Relaxed structures from a DFT study of Te on As's site at the Ga core of the perfect 60° dislocation in GaAs (F-43m)

They can include metastable forms and reference structures, such as a clean host or a free molecule. Learned potentials proposed many of the starting structures, and made any amorphous part.

The defect in the dipole's cell (As287Ga288Te, charge -1), relaxed in r2SCAN:
576
Lattice="18.9511 -19.7375 -0.8986 22.6495 19.7375 0.508 0 0 16.0337" pbc="T T T"
As 24.868 -0.414 -0.173
Ga 27.122 0.493 -0.181
As 23.021 -3.699 0.023
Ga 18.332 -2.881 0.004
Ga 25.331 -2.861 0.04
Ga 23.181 -6.165 0.148
As 16.096 -3.757 0.087
As 20.654 -16.855 0.2
Ga 23.03 -16.022 0.201
As 23.191 -13.555 0.233
As 25.607 -10.27 0.234
Ga 20.927 -9.449 0.223
As 20.874 -6.988 0.166
As 27.959 -6.912 0.216
Ga 16.263 -6.198 0.223
As 30.343 -3.424 0.212
Ga 16.13 -16.038 0.256
As 16.278 -13.583 0.319
Ga 25.555 -12.76 0.252
Ga 18.58 -12.74 0.261
As 18.623 -10.284 0.264
Ga 27.953 -9.429 0.276
Ga 30.303 -5.974 0.28
Ga 14.064 -9.489 0.383
As 14.008 -7.066 0.388
Ga 11.645 -3.023 0.414
As 11.139 -0.648 0.386
As 11.779 -10.3 0.507
Ga 32.911 -2.756 0.461
Ga 9.472 -6.372 0.618
As 33.655 -0.368 0.587
As 40.461 -0.436 0.635
Ga 36.016 0.428 0.626
As 7.16 -7.051 0.722
As 9.471 -3.989 0.742
As 36.474 2.865 0.823
Ga 5.172 -2.854 0.872
Ga 1.219 0.446 1.032
Ga 32.244 3.952 0.99
Ga 34.436 7.028 0.958
As 5.714 -0.437 1.068
Ga 8.137 0.332 1.065
As 8.823 2.745 1.138
As 32.116 6.338 1.058
Te 29.884 2.875 1.233
Ga 29.81 10.278 1.163
Ga 11.356 3.455 1.27
As 11.313 6.007 1.255
Ga 13.648 6.931 1.334
Ga 27.532 7.096 1.259
As 13.653 9.452 1.282
As 27.511 9.513 1.263
Ga 16 10.274 1.349
As 16.064 12.758 1.345
Ga 25.327 13.597 1.339
As 18.4 6.153 1.417
As 25.298 6.185 1.369
Ga 20.706 6.983 1.416
As 20.665 9.445 1.38
Ga 22.968 10.284 1.356
As 23.025 12.741 1.378
Ga 18.425 13.556 1.388
As 18.635 16.018 1.438
As 25.504 16.048 1.414
As 14.443 -0.545 1.549
As 16.248 2.836 1.473
As 23.208 2.861 1.528
Ga 18.55 3.687 1.506
Ga 25.452 3.737 1.455
Ga 21.008 16.867 1.452
Ga 16.671 0.386 1.678
As 21.351 -0.442 1.762
Ga 23.607 0.417 1.762
As 28.34 -0.353 1.907
As 19.514 -3.718 2.03
Ga 21.79 -2.883 1.997
As 26.594 -3.666 2.085
Ga 14.93 -2.931 2.074
As 17.212 -16.883 2.247
Ga 19.542 -16.022 2.213
Ga 22.038 -12.734 2.239
As 22.089 -10.27 2.229
Ga 24.419 -9.453 2.228
As 17.416 -7.017 2.227
As 24.382 -6.981 2.168
Ga 19.694 -6.173 2.162
Ga 26.707 -6.136 2.197
Ga 28.935 -2.759 2.15
As 19.71 -13.564 2.257
Ga 15.176 -12.738 2.339
As 29.117 -10.31 2.3
Ga 17.479 -9.463 2.274
As 31.473 -6.872 2.318
As 15.195 -10.302 2.371
Ga 12.867 -6.271 2.41
Ga 33.856 -6.119 2.444
As 12.749 -3.858 2.397
Ga 10.633 -9.529 2.535
As 34.034 -3.642 2.483
Ga 36.471 -2.861 2.547
As 10.61 -7.129 2.594
As 37.038 -0.44 2.64
Ga 39.394 0.417 2.65
Ga 32.723 0.623 2.587
Ga 6.072 -6.207 2.751
Ga 8.462 -3.094 2.788
As 6.16 -3.775 2.85
Ga 30.383 0.462 2.944
Ga 35.457 3.767 2.861
As 35.536 6.195 2.937
As 2.283 -0.41 3.036
As 33.179 3.021 2.978
As 9.052 -0.727 3.091
Ga 4.657 0.44 3.071
As 5.209 2.868 3.103
Ga 7.655 3.624 3.136
Ga 30.982 7.1 3.095
As 30.959 9.506 3.141
As 7.76 6.117 3.163
As 28.686 6.344 3.242
Ga 10.138 6.899 3.238
As 12.666 2.707 3.313
Ga 12.485 10.335 3.265
Ga 26.384 10.316 3.287
As 26.421 12.751 3.327
Ga 13.146 0.235 3.431
Ga 14.985 3.639 3.433
Ga 28.682 3.952 3.364
As 14.875 6.126 3.362
As 21.875 6.159 3.426
Ga 17.203 6.969 3.406
Ga 24.153 7.007 3.379
As 17.176 9.445 3.364
As 24.106 9.458 3.353
Ga 19.505 10.266 3.384
As 19.57 12.731 3.393
Ga 21.899 13.568 3.391
Ga 24.435 16.896 3.433
As 19.759 2.857 3.536
As 26.564 2.855 3.464
Ga 22.035 3.701 3.515
As 22.102 16.026 3.45
As 17.893 -0.447 3.73
Ga 20.153 0.409 3.73
As 24.753 -0.447 3.816
Ga 26.999 0.393 3.806
As 22.999 -3.72 4.032
Ga 18.332 -2.882 4.013
Ga 25.302 -2.877 4.041
As 16.096 -3.757 4.096
As 20.651 -16.856 4.211
Ga 23.029 -16.022 4.211
As 23.191 -13.556 4.243
As 25.607 -10.27 4.242
Ga 20.921 -9.457 4.231
As 20.864 -6.998 4.175
As 27.959 -6.908 4.225
Ga 16.263 -6.198 4.232
Ga 23.17 -6.179 4.156
As 30.35 -3.396 4.213
Ga 16.125 -16.042 4.266
As 16.274 -13.587 4.328
Ga 25.554 -12.76 4.261
Ga 18.575 -12.744 4.269
As 18.618 -10.29 4.273
Ga 27.953 -9.425 4.285
Ga 30.302 -5.952 4.292
Ga 14.063 -9.488 4.39
As 14.008 -7.065 4.396
Ga 11.645 -3.023 4.421
As 11.14 -0.649 4.392
As 11.78 -10.297 4.515
Ga 32.939 -2.692 4.479
Ga 9.472 -6.373 4.626
As 7.16 -7.053 4.729
As 9.471 -3.99 4.749
As 40.449 -0.435 4.658
As 33.631 -0.306 4.659
Ga 35.985 0.414 4.662
As 36.477 2.851 4.835
Ga 5.172 -2.854 4.88
Ga 1.211 0.445 5.047
Ga 32.11 3.947 5.01
Ga 34.435 7.033 4.961
As 5.716 -0.438 5.077
Ga 8.139 0.332 5.073
As 8.825 2.746 5.146
As 32.124 6.341 5.064
Ga 29.809 10.276 5.17
As 29.858 3.164 5.276
Ga 11.357 3.455 5.278
As 11.314 6.007 5.263
Ga 13.649 6.931 5.342
Ga 27.541 7.093 5.278
As 13.654 9.453 5.289
As 27.511 9.51 5.276
Ga 25.328 13.596 5.348
Ga 30.258 0.762 5.409
Ga 25.428 3.727 5.447
As 18.4 6.152 5.426
As 25.302 6.18 5.377
Ga 20.706 6.983 5.424
As 20.666 9.444 5.388
Ga 16 10.277 5.359
Ga 22.969 10.284 5.365
As 23.026 12.741 5.386
As 16.063 12.763 5.357
Ga 18.423 13.561 5.399
As 25.505 16.047 5.423
As 16.248 2.835 5.481
As 23.189 2.856 5.544
Ga 18.551 3.686 5.515
As 18.628 16.023 5.454
Ga 21.001 16.868 5.464
As 14.444 -0.545 5.557
Ga 16.671 0.386 5.687
As 21.338 -0.445 5.785
Ga 23.59 0.414 5.785
As 28.192 -0.336 5.891
As 19.51 -3.722 6.041
Ga 21.785 -2.886 6.007
As 26.592 -3.656 6.085
Ga 14.931 -2.931 6.082
Ga 28.924 -2.715 6.13
Ga 19.539 -16.023 6.224
Ga 22.037 -12.734 6.247
As 22.089 -10.27 6.238
Ga 24.418 -9.452 6.236
As 17.413 -7.02 6.236
As 24.381 -6.98 6.176
Ga 19.691 -6.176 6.171
Ga 26.706 -6.128 6.202
As 17.208 -16.884 6.257
As 19.708 -13.565 6.266
Ga 15.167 -12.744 6.345
As 29.117 -10.31 6.307
Ga 17.475 -9.467 6.282
As 31.474 -6.874 6.321
As 15.191 -10.307 6.378
Ga 12.868 -6.27 6.418
As 12.749 -3.857 6.405
Ga 10.634 -9.527 6.542
Ga 33.854 -6.111 6.456
As 34.023 -3.632 6.501
As 10.611 -7.128 6.602
Ga 36.458 -2.86 6.565
Ga 32.392 0.675 6.599
As 37.013 -0.437 6.676
Ga 39.377 0.416 6.677
Ga 6.073 -6.207 6.759
Ga 8.464 -3.094 6.796
Ga 35.423 3.757 6.845
As 6.162 -3.775 6.858
As 35.527 6.187 6.938
As 2.284 -0.411 7.046
As 33.142 3.015 6.958
As 9.055 -0.727 7.098
Ga 4.658 0.439 7.079
As 5.21 2.867 7.111
Ga 7.656 3.624 7.145
Ga 30.98 7.105 7.093
As 7.761 6.116 7.171
Ga 10.139 6.898 7.246
As 30.96 9.51 7.151
As 12.667 2.707 7.321
Ga 28.728 3.934 7.258
As 28.69 6.34 7.27
Ga 12.485 10.334 7.271
Ga 26.385 10.317 7.297
As 26.422 12.751 7.336
Ga 13.148 0.236 7.44
Ga 14.986 3.639 7.441
As 14.875 6.126 7.37
As 21.874 6.16 7.436
Ga 17.203 6.968 7.415
Ga 24.154 7.005 7.383
As 17.177 9.445 7.372
As 24.107 9.457 7.361
Ga 19.506 10.265 7.391
As 19.571 12.73 7.401
Ga 21.9 13.567 7.399
Ga 24.436 16.895 7.442
As 19.755 2.857 7.55
As 26.571 2.922 7.473
Ga 22.028 3.703 7.529
As 22.102 16.024 7.458
As 17.887 -0.448 7.744
Ga 20.144 0.409 7.748
As 24.784 -0.426 7.84
Ga 27.003 0.503 7.801
As 23.008 -3.709 8.041
Ga 18.331 -2.883 8.023
Ga 25.312 -2.861 8.043
As 16.095 -3.758 8.106
As 20.653 -16.857 8.218
Ga 23.03 -16.022 8.219
Ga 20.922 -9.454 8.239
As 20.868 -6.994 8.183
As 27.955 -6.912 8.228
Ga 16.263 -6.199 8.24
Ga 23.175 -6.171 8.163
As 30.329 -3.418 8.201
Ga 16.11 -16.044 8.268
As 16.269 -13.588 8.334
As 23.19 -13.556 8.251
Ga 25.554 -12.761 8.27
Ga 18.573 -12.745 8.276
As 18.618 -10.289 8.281
As 25.606 -10.271 8.25
Ga 27.952 -9.429 8.292
Ga 30.297 -5.968 8.291
Ga 14.064 -9.488 8.398
As 14.008 -7.065 8.404
Ga 11.647 -3.022 8.43
As 11.141 -0.648 8.401
As 11.781 -10.298 8.522
Ga 32.876 -2.709 8.486
Ga 9.474 -6.371 8.634
As 33.448 -0.28 8.612
As 7.161 -7.049 8.739
As 40.453 -0.439 8.668
Ga 35.875 0.435 8.652
As 9.472 -3.988 8.758
As 36.449 2.859 8.829
Ga 5.175 -2.855 8.888
Ga 32.136 3.949 8.987
Ga 34.436 7.032 8.963
As 5.72 -0.439 9.083
Ga 8.142 0.331 9.08
Ga 1.215 0.444 9.057
As 32.125 6.343 9.066
As 8.826 2.746 9.154
As 29.888 3.137 9.21
Ga 29.81 10.28 9.178
Ga 11.357 3.455 9.286
As 11.314 6.007 9.271
Ga 13.649 6.93 9.35
Ga 27.544 7.102 9.284
As 13.655 9.451 9.296
As 27.511 9.517 9.29
As 18.4 6.152 9.435
As 25.301 6.196 9.391
Ga 20.706 6.983 9.433
As 20.666 9.444 9.397
Ga 16 10.276 9.366
Ga 22.97 10.282 9.372
As 23.027 12.739 9.393
As 16.065 12.761 9.363
Ga 18.425 13.558 9.408
Ga 25.329 13.597 9.355
As 25.507 16.047 9.43
As 16.247 2.835 9.492
Ga 18.549 3.686 9.526
Ga 25.429 3.748 9.46
As 18.63 16.019 9.461
Ga 21.003 16.864 9.473
As 14.443 -0.544 9.569
As 23.195 2.863 9.554
Ga 16.67 0.386 9.701
As 21.344 -0.441 9.799
As 28.256 -0.352 9.836
Ga 23.596 0.421 9.795
As 19.515 -3.718 10.05
Ga 21.791 -2.882 10.016
Ga 30.259 0.906 10.042
As 26.602 -3.649 10.091
Ga 14.931 -2.931 10.092
Ga 28.952 -2.761 10.145
Ga 19.537 -16.022 10.227
As 22.091 -10.267 10.246
Ga 24.421 -9.448 10.244
As 17.416 -7.016 10.245
As 24.386 -6.973 10.183
Ga 19.694 -6.172 10.18
Ga 26.714 -6.127 10.208
As 17.203 -16.884 10.256
As 19.707 -13.563 10.273
Ga 22.037 -12.732 10.255
As 29.117 -10.311 10.315
Ga 17.479 -9.463 10.29
As 31.474 -6.877 10.324
Ga 15.175 -12.736 10.353
As 15.195 -10.301 10.387
Ga 12.868 -6.27 10.426
As 12.749 -3.857 10.414
Ga 10.637 -9.526 10.549
Ga 33.854 -6.113 10.458
As 34.018 -3.63 10.492
As 10.612 -7.127 10.611
Ga 36.454 -2.858 10.565
As 36.967 -0.427 10.648
Ga 39.354 0.419 10.665
Ga 32.571 0.708 10.713
Ga 6.074 -6.206 10.768
Ga 8.464 -3.094 10.805
As 6.162 -3.775 10.867
Ga 35.455 3.777 10.857
As 35.535 6.203 10.947
As 2.294 -0.413 11.05
As 33.165 3.07 10.97
As 9.053 -0.727 11.108
Ga 4.665 0.439 11.086
As 5.212 2.868 11.119
Ga 30.99 7.109 11.094
Ga 7.657 3.624 11.153
Ga 28.758 3.917 11.221
As 7.761 6.116 11.18
As 30.962 9.513 11.158
As 12.665 2.707 11.33
As 28.706 6.326 11.264
Ga 10.139 6.898 11.254
Ga 12.486 10.331 11.278
Ga 26.383 10.324 11.305
As 26.421 12.756 11.346
Ga 13.144 0.236 11.448
As 14.874 6.125 11.379
As 21.874 6.162 11.446
Ga 17.202 6.967 11.423
Ga 24.151 7.013 11.394
As 17.177 9.442 11.379
As 24.106 9.462 11.373
Ga 19.506 10.263 11.4
As 19.574 12.727 11.408
Ga 21.902 13.564 11.406
Ga 24.439 16.894 11.449
As 26.594 2.921 11.47
Ga 14.983 3.639 11.451
Ga 22.031 3.705 11.538
As 22.107 16.021 11.464
As 19.757 2.858 11.56
As 17.894 -0.445 11.756
As 24.826 -0.425 11.836
Ga 20.154 0.411 11.762
Ga 27.051 0.506 11.794
As 23.017 -3.703 12.05
Ga 18.334 -2.88 12.032
As 16.098 -3.756 12.114
Ga 25.327 -2.864 12.058
As 20.651 -16.855 12.223
Ga 23.029 -16.022 12.225
Ga 20.926 -9.45 12.248
As 20.873 -6.989 12.191
As 27.958 -6.912 12.238
Ga 16.265 -6.196 12.249
Ga 23.18 -6.166 12.172
As 30.341 -3.427 12.222
Ga 16.13 -16.039 12.275
As 16.274 -13.583 12.343
As 23.19 -13.554 12.258
Ga 25.554 -12.76 12.277
Ga 18.577 -12.741 12.285
As 18.622 -10.285 12.29
As 25.607 -10.269 12.259
Ga 27.953 -9.43 12.3
Ga 30.303 -5.981 12.301
Ga 14.066 -9.485 12.407
As 14.01 -7.062 12.413
Ga 11.645 -3.023 12.439
As 11.139 -0.649 12.411
As 11.783 -10.294 12.531
Ga 32.891 -2.739 12.495
Ga 9.473 -6.372 12.643
As 40.456 -0.437 12.65
As 7.161 -7.051 12.748
As 33.526 -0.32 12.678
Ga 35.937 0.435 12.677
As 9.471 -3.989 12.767
As 36.472 2.863 12.837
Ga 5.175 -2.854 12.897
Ga 32.138 3.963 13.009
Ga 34.444 7.036 12.975
As 5.72 -0.438 13.093
Ga 8.141 0.332 13.09
Ga 1.218 0.445 13.052
As 32.13 6.353 13.074
As 8.825 2.746 13.163
As 29.9 3.113 13.204
Ga 29.813 10.277 13.186
Ga 11.356 3.455 13.295
As 11.313 6.006 13.28
Ga 27.547 7.096 13.274
As 13.654 9.45 13.304
As 27.513 9.513 13.29
As 18.398 6.153 13.443
As 25.306 6.191 13.395
Ga 13.648 6.929 13.358
Ga 20.703 6.984 13.442
As 20.664 9.445 13.406
Ga 16.001 10.272 13.371
Ga 22.968 10.284 13.382
As 23.027 12.741 13.404
As 16.066 12.757 13.364
Ga 18.425 13.557 13.411
Ga 25.327 13.599 13.366
As 25.507 16.048 13.44
As 16.246 2.836 13.5
Ga 18.548 3.688 13.535
Ga 25.44 3.742 13.467
As 18.632 16.019 13.458
Ga 21.006 16.865 13.475
As 14.44 -0.545 13.575
As 23.206 2.859 13.557
Ga 16.666 0.387 13.706
As 21.375 -0.435 13.805
Ga 23.642 0.421 13.808
As 28.289 -0.35 13.854
Ga 21.797 -2.878 14.025
As 19.52 -3.714 14.057
As 26.611 -3.647 14.106
Ga 14.93 -2.931 14.099
Ga 30.297 0.894 14.124
Ga 19.543 -16.019 14.237
As 24.39 -6.97 14.192
Ga 19.697 -6.169 14.188
Ga 26.719 -6.126 14.221
Ga 28.966 -2.765 14.17
As 17.212 -16.88 14.268
As 19.712 -13.561 14.282
Ga 22.04 -12.73 14.264
As 22.093 -10.264 14.254
As 29.117 -10.312 14.324
Ga 17.481 -9.46 14.299
Ga 24.423 -9.446 14.253
As 17.419 -7.014 14.253
As 31.475 -6.881 14.338
Ga 15.18 -12.732 14.364
As 15.198 -10.298 14.396
Ga 12.869 -6.269 14.435
As 12.749 -3.857 14.423
Ga 33.858 -6.129 14.463
As 34.033 -3.653 14.497
Ga 10.639 -9.525 14.56
As 10.612 -7.126 14.62
Ga 36.471 -2.867 14.57
As 37.042 -0.443 14.644
Ga 39.401 0.419 14.663
Ga 32.623 0.704 14.74
Ga 6.073 -6.207 14.776
Ga 8.463 -3.094 14.814
As 6.16 -3.775 14.876
Ga 35.487 3.784 14.866
As 33.201 3.069 14.963
As 35.539 6.208 14.96
As 9.052 -0.727 15.117
As 2.285 -0.409 15.055
Ga 4.659 0.44 15.093
As 5.209 2.868 15.126
Ga 31.002 7.113 15.104
Ga 7.655 3.624 15.161
Ga 28.718 3.971 15.159
As 7.76 6.116 15.188
As 30.964 9.515 15.169
As 12.665 2.707 15.339
As 28.708 6.359 15.271
Ga 10.138 6.897 15.263
Ga 12.486 10.328 15.288
Ga 26.383 10.319 15.309
As 14.873 6.126 15.388
Ga 17.202 6.969 15.432
Ga 24.152 7.008 15.4
As 17.176 9.445 15.388
As 24.106 9.459 15.379
Ga 19.505 10.265 15.408
As 19.571 12.73 15.416
As 26.421 12.752 15.352
Ga 21.899 13.567 15.415
Ga 13.144 0.235 15.457
As 26.596 2.909 15.479
Ga 14.983 3.64 15.459
Ga 22.036 3.703 15.544
As 21.874 6.16 15.451
As 22.104 16.025 15.472
Ga 24.437 16.897 15.457
As 19.761 2.858 15.563
As 17.891 -0.446 15.755
Ga 20.15 0.41 15.756
